HSE06 predicts that a defect pair of a nitrogen-site vacancy and germanium incorporated on the aluminum sublattice in wurtzite aluminum nitride (P63mc) (charge -1, spin 1/2, about Cs symmetry, nucleus: Al with 4 N at 1.86 to 1.90 Å, 5.27 Å from the atom with the most spin, mean of 2 alike) (remark: this charge is never the stable one; rough, as it's sensitive to the k-mesh; the isotropic part lacks core polarization) has a ²⁷Al principal hyperfine constant A_ii (smallest in magnitude) of 13.2 MHz, an intermediate-magnitude principal component of A(²⁷Al) of 13.3 MHz and a largest-magnitude principal value of the ²⁷Al hyperfine tensor of 17.9 MHz.
HSE06 predicts that a defect pair of lanthanum incorporated on the aluminum sublattice and carbon incorporated on the oxygen sublattice in corundum (alumina) (charge -1, spin 1/2, about C1 symmetry, nucleus: Al with 5 O at 1.88 to 2.06 Å and 1 C at 1.89 Å, 1.89 Å from the atom with the most spin) (remark: the isotropic part lacks core polarization) has a ²⁷Al principal hyperfine constant A_ii (smallest in magnitude) of -35.4 MHz, an intermediate-magnitude principal component of A(²⁷Al) of -40.8 MHz and a largest-magnitude principal value of the ²⁷Al hyperfine tensor of -41.1 MHz.
HSE06 gives a defect pair of iron incorporated on the gallium sublattice and aluminum incorporated on the gallium sublattice in hexagonal gallium nitride (charge 0, spin 5/2, about C1 symmetry, nucleus: Al with 4 N at 1.89 to 1.91 Å, part of the defect, 3.18 Å from the atom with the most spin) (remark: the isotropic part lacks core polarization) a ²⁷Al principal hyperfine constant A_ii (smallest in magnitude) of 1.59 MHz, an intermediate-magnitude principal component of A(²⁷Al) of 1.99 MHz and a largest-magnitude principal value of the ²⁷Al hyperfine tensor of 3.69 MHz.